Calculated properties

Calculations on Ga2In2Se3Te3 (No. 10) with vdW-DF3-opt1 (remark: doubtful: it relaxed to a cell whose proportions differ from the given one's by over 8%) yield a mean atomic volume of 25.8 A^3/atom.

With HSE12, we obtain for ZrVNi2Si4 (No. 99) a magnetic moment of 0.19 μ_B/atom.